Al2Ti4CN (space group P-3m1, no. 164), ε_biax = +0.75% in the (0001) plane by SCAN → density of states within about 0.2 eV of the Fermi energy 0.430 states/eV per atom